Calculated properties

- rutile germanium dioxide, Tc replacing Ge, charge state -1, spin S = 1, roughly D2h local symmetry: PBEsol on HSE06 geometries total spin-up minus spin-down population of the Ge atoms -0.01 electrons, total spin-up minus spin-down population of the O atoms 0.44 electrons, total spin-up minus spin-down population of the Tc atoms 1.57 electrons
- an O vacancy with 2 Y in place of 2 Hf beside it near the interface of monoclinic HfO2(001) on amorphous SiO2, 0.2 Å into the monoclinic HfO2 from interface 1: hybrid DFT (HSE06) (remark: one site in one model; the defect moves or rebonds away from this site; this method missed its lab check) ε(0/-2) − E_VBM (monoclinic HfO₂) 5.21 eV
- clean InP(111)A-2×2, reaction H2O(g) → OH* + H* (dissociative adsorption; OH goes to the In atom and H to the P atom) at two bonded surface atoms (bare In and bare P), 1.80 nm² cell: HSE06-D3(BJ)//r2SCAN+rVV10 (remark: not checked against measurements) adsorption energy prior to reaction, negative for binding -0.49 eV, reaction energy relative to the separated reactants -0.25 eV
- initially bare, fully dehydroxylated (siloxane-bridged) α-quartz SiO₂(0001) after loss of 3.5 O/nm² and uptake of 2 Cl per O lost, reaction O(surface) + 2 HCl(g) → 2 Cl(surface) + H2O(g), surface area of 1.44 nm² per cell: HSE06//r2SCAN+rVV10 (remark: not checked against measurements; a rebuilt layer, which a real surface needn't reach) average reaction energy from zero to this coverage -0.29 eV, incremental reaction energy, averaged from 2.8 per nm² up to this coverage -0.61 eV
- β-silicon nitride, Al–H complex (Al_Si–Hᵢ), N↑ − N↓ equivalent to 0 μB at q = 0 and 1 μB at q = -1, higher-lying local minimum at q = 0: hybrid DFT (HSE06) (remark: a lower electronic state was found; one charge is never the lowest (negative U); from an extrapolated curve; such values missed their lab check) Franck–Condon shift d_FC in charge state -1, from the geometry of charge state 0 2.39 eV
- fluorinated β-Ga2O3(010), with 11.6 F per nm², reaction Ga(NH2)* + 2 F* → Ga vacancy + GaF2(NH2)(g) at a top Ga atom (originally bonded to 3 F and 2 O), 1.37 nm² cell: rev-vdW-DF2//r2SCAN+rVV10 (remark: not checked against measurements; the surface is metastable, as it has a lower form) E_des of the etch product 4.73 eV
- amorphous In-Ga-Zn oxide (In:Ga:Zn = 1:3:6), Ga atom (bonded to 4 O; 3.38 Å from the defect) at interstitial H (charge -1; as H on metal; nearest metals Zn at 1.6 Å, In at 2.2 Å, Zn at 2.6 Å, Ga at 2.7 Å and Ga at 3.1 Å): DFT (r2SCAN) (remark: such values missed their lab check; a learned potential made the glass; usually not the lowest form at this charge; includes a lasting rearrangement of the glass; the sign means little, as η is near 1) ⁷¹Ga QCC (C_Q) -14.3 MHz, quadrupolar asymmetry 0.95
- rutile tin dioxide, N–N complex (N_O–N_O), charge +1, spin 1/2, about C1 symmetry, nucleus: Sn with 5 O at 2.05 to 2.07 Å and 1 N at 2.23 Å, 3.24 Å from the atom with the most spin: hybrid DFT (HSE06) (remark: this charge is never the stable one; the isotropic part lacks core polarization) Fermi contact term of the ¹¹⁹Sn hyperfine interaction -676 MHz, ¹¹⁹Sn dipolar hyperfine coupling T (A∥ = a_iso + 2T) -38.7 MHz
- titanium (space group P6₃/mmc), Pd dissolved: optB86b-vdW on r2SCAN geometries (remark: the same calculation in r2SCAN missed its lab check; this route is in doubt) equilibrium activation enthalpy of interstitial diffusion, with its most stable site as the zero of energy 2.47 eV
- GaN(0001) with every top Ga atom capped, three in four by OH and one in four by H₂O, reaction O-H* + AlMe3 → O-AlMe2* + CH4 (first ligand exchange), A = 1.05 nm² per surface cell: ωB97M-V//r2SCAN+rVV10 (remark: not checked against measurements; the polar slab has an unscreened field) reaction energy from separated reactants to separated products -2.87 eV, reaction energy at the most stable site found, from separated reactants to separated products -2.97 eV, energy of reaction from isolated reactants to adsorbed products, before any product desorbs -3.07 eV, desorption energy of the gas-phase product 0.19 eV
- diamond-cubic Ge (space group Fd-3m), vacancy of Ge next to interstitial F, at the measured lattice, charge -1, spin 1, about Cs symmetry: r2SCAN on HSE06 geometries (remark: the ground state is unsure; probably depends on the cell's size) total spin-up minus spin-down population of the F atoms 0.05 electrons, total spin-up minus spin-down population of the Ge atoms 1.95 electrons
- amorphous Al2O3 on amorphous InGaZn4O7, O atom (bonded to 1 N at 1.33 Å and 2 Zn at 2.01 to 2.07 Å; bonded to the added N; 1.9 Å into the amorphous InGaZn4O7 from the interface) at an O vacancy with added N (charge +4; spin moment 1 μB; 1.7 Å into the amorphous InGaZn4O7 from the interface) in a stack: HSE06 ΔSCF (remark: atoms' shifts narrowly missed their lab check; one small model of the interface; the mean of any spin-split line; includes a wider rearrangement of the stack; atoms move off their sites) XPS binding-energy shift of O 1s from the same atom's defect-free value 3.37 eV
- a parallel bilayer of MgCl2 on SnS2 in AbC CaB stacking, sites lettered from the bottom, anions in capitals, strained to a common lattice: HSE06-D3(BJ) on r2SCAN+rVV10 geometries (remark: not checked against measurements; sensitive to the layer spacing, which this method didn't relax) interlayer sliding energy measured from the AbC AbC registry 71.20 meV per unit cell
- 4H-SiC (space group P63mc), B on C's site next to S on C's site, 4H polytype, charge +1, on the C site with 4 Si at 1.89 Å and the C site with 4 Si at 1.88 to 1.90 Å, atom: Si with 2 C at 1.85 Å, 1 B at 1.87 Å and 1 S at 2.20 Å, 1.9 Å from the defect: r2SCAN ΔSCF (remark: such values missed their lab check; the frozen core may make Si's shifts 10 to 20% too large) Si 2p XPS chemical shift vs. the equivalent site in the defect-free crystal 0.16 eV, Si 2p core-level shift with respect to the site-averaged pristine bulk value 0.14 eV, initial-state component of the silicon 2p XPS chemical shift, referenced to the same crystallographic site in the defect-free host 0.25 eV, final-state contribution to the Si 2p core-level shift relative to the same site in the perfect crystal -0.09 eV
- molybdenum monocarbide (space group P-6m2), vacancy-mediated Ta diffusion, on the Mo sublattice, in a pair with one Mo vacancy: optB86b-vdW on r2SCAN geometries (remark: the same calculation in r2SCAN missed its lab check) Q at fixed vacancy concentration 2.90 eV
- added Na atom in a-Ru₄₆W₂₈N₂₆, atom relaxed after insertion at the largest voids, unweighted mean over sites: DFT (r2SCAN) (remark: this method missed its lab check; a learned potential made the glass; the glass settled further at some sites; other atoms move most in some hops; single hops understate the barrier to diffusion) migration barrier of the lowest-energy single hop, relative to its starting site 1.56 eV, solution energy at the transition state of the lowest-barrier hop (bulk Na reference) 2.02 eV
- reaction TaH2(NH3)Cp2* → TaH2(NH2)Cp2* + H* on N-terminated ε-TaN(10-11): harmonic transition-state theory on optB88-vdW//rev-vdW-DF2 (remark: the same calculation in rev-vdW-DF2 missed its lab check on barriers; the saddle is mainly another motion than the bond's breaking) log₁₀(k_−1/s⁻¹), reverse step, per site with θ = 1 for each reacting adsorbate, T = 300 °C -10.8
- hexagonal boron nitride, B–Si complex (B_N–Si_B), defect charge +1, lattice constants taken from experiment: DFT (r2SCAN) average net Bader charge of 3 boron atoms at a distance of 3.0 Å from the defect centre 2.22 e, average net Bader charge of 2 boron atoms at a distance of 3.4 Å from the defect centre 2.21 e, Bader charge of one N atom 3.4 Å from the defect center -2.18 e, average net Bader charge of 3 nitrogen atoms at a distance of 3.5 Å from the defect centre -2.20 e, Bader charge of one N atom 3.9 Å from the defect center -2.22 e
- non-crystalline In-Zn oxide of metal composition In:Zn = 1:1, H atom (neighbours Zn at 1.62 Å (which has 3 O), Zn at 1.85 Å (4 O); nearest O at 2.73 and 2.84 Å) at an O vacancy holding one H (charge -1; as H on metal; the missing O was bonded to 1 In and 2 Zn; nearest metals Zn at 1.7 Å, Zn at 1.9 Å, In at 2.1 Å, Zn at 3.3 Å and Zn at 3.5 Å): HSE06 on r2SCAN geometries (remark: such values missed their lab check, which had only other elements; a learned potential made the glass; it may ionize in a larger cell; metals trap two of the electrons, and in HSE06 such forms are almost never as stable as charge +1) C_Q(²H) 0.064 MHz, quadrupolar asymmetry 0.19
- reaction Ti(C6H6)2(g) + 2 SiHCl3(g) + 4 H2(g) → TiSi2(s) + 4/3 C6H6(g) + 2 C2H4(g) + 6 HCl(g): RPBE//rev-vdW-DF2 (remark: this method missed its lab check, putting depositions too far uphill) ΔE_rxn (electronic) 2.45 eV, Gibbs free energy of reaction at 200 °C and 1 bar partial pressure of each gas 0.83 eV, Gibbs free energy of reaction at 300 °C and 1 bar partial pressure of each gas 0.44 eV, Gibbs free energy of reaction at 400 °C and 1 bar partial pressure of each gas 0.06 eV
- Ir self-diffusion along the coincidence interface of Ir(111) with β-Si3N4(0001), coincidence-site match of 25:3 surface cells, θ = 30°, Si₃N₄ strain 3.2%, 3.2%: DFT (PBEsol) (remark: the same calculation in r2SCAN missed its lab check; an idealized interface) Q ∥ [-101] (incl. any defect formation) 3.00 eV, Q ∥ [1-21] (incl. any defect formation) 3.00 eV, activation energy in the easiest direction minus the bulk value -1.71 eV
- regular Si-Si bond near the SiO₂/strained-Si₀.₇₅Ge₀.₂₅(001) interface (lattice-matched in plane to Si), 1.5 Å into the Si0.75Ge0.25 from interface 1, total charge 0, reaction: Si-Si + H2O → Si-OH + H-Si: HISS (remark: one path at one site in one model; not checked against measurements) E_IS relative to neutral site + H₂O(g) -0.08 eV, final-state energy, E_FS, with the bare neutral site and H₂O in the gas phase as the energy zero -0.05 eV
- non-crystalline Ga-Zn oxide of metal composition Ga:Zn = 2:1, Ga atom (neighbours O at 1.83, 1.86 and 1.90 Å; H at 1.58 Å; nearest metal Ga at 3.10 Å; 1.58 Å from the defect) at an O vacancy holding two H (charge +2; as one H on metal and a hydroxyl; the missing O was bonded to 2 Ga and 2 Zn; nearest metals Ga at 1.7 Å, Ga at 2.3 Å, Zn at 2.4 Å, Zn at 2.5 Å and Ga at 3.5 Å): LAK ΔSCF on r2SCAN geometries (remark: not checked against measurements; a learned potential made the glass; without the cell's charged background, about 0.2 eV higher per unit of positive charge) Ga 2p chemical shift in binding energy, referenced to the average of all Ga sites in the defect-free film 0.21 eV
- clean GaSb (110) facet, reaction AsH3(g) → AsH2* + H* (dissociative adsorption; AsH2 goes to the Ga atom and H to the Sb atom) at two bonded surface atoms (bare Ga and bare Sb), A = 1.58 nm² per surface cell: transition-state theory on ωB97M-V//r2SCAN+rVV10 (remark: r2SCAN+rVV10 missed its lab check on barriers) log10 r (r in s⁻¹ per free site), from the gas phase at 1 Torr and 400 °C -2.7, log10 r (r in s⁻¹ per free site), from the gas phase at 1 Torr and 550 °C -1.6, log10 r (r in s⁻¹ per free site), from the gas phase at 1 Torr and 700 °C -0.9, log10(k/s⁻¹) from the adsorbed state at 400 °C 2.8, log10(k/s⁻¹) from the adsorbed state at 550 °C 4.6, log10(k/s⁻¹) from the adsorbed state at 700 °C 5.9